DFT results

Within HSE06, Li3BrICl (space group Cc) is found to have a calculated minimum direct band gap of 5.478 eV. PbZn4Te5 (space group Imm2) was studied in GW (G0W0@r2SCAN), where its calculated minimum direct band gap equals 2.137 eV. Within GW (G0W0@PBEsol), CaN2Cl2 (space group C2/m) (+1.6% biaxial strain in the (001) plane) is found to have a calculated minimum direct band gap of 9.479 eV. Within evGW@r2SCAN, MgCd2ZnSe4 (space group Pm) (at 1 GPa) is found to have a calculated minimum direct band gap of 2.607 eV. Al3BP4 (space group No. 25) was studied in HSE12s, where its calculated minimum direct band gap equals 1.672 eV. Within PBEsol+D3(BJ), ordered Mg0.25Hg0.5Zn0.25S (space group No. 160) is found to have a calculated minimum direct band gap of 0.734 eV. the barium zirconium lead oxide Ba2ZrPbO6 (space group No. 225) (+1% axial strain along [111] at fixed cross-section) was studied in PBEsol0, where its calculated minimum direct band gap equals 4.476 eV. the beryllium zinc sulfide BeZn3S4 (space group No. 156) was studied in HSE06, where its calculated minimum direct band gap equals 3.864 eV.